DFT results

InO3Sc (space group C2/m) | MACE-MPA-0 (machine-learned potential) | compression modulus 133 GPa
AlTi (space group Pmmm), (110) facet, t_film = 7.1 Å | DFT-PBEsol | E_vac − E_F 4.33 eV
Ni3Si (space group P4/mmm), neutral Ni vacancy (site 2 of 2), under +2% of biaxial strain in the (001) plane, 32-atom cell, Si-rich | MACE-MPA-0 (machine-learned potential) | energy of formation 0.74 eV
Cd3Ir3LaTh2 (space group Amm2) | PET-OMat-S (machine-learned potential) | polycrystalline transverse sound velocity 1.584 km/s | elastic Debye temperature θ_D 187.0 K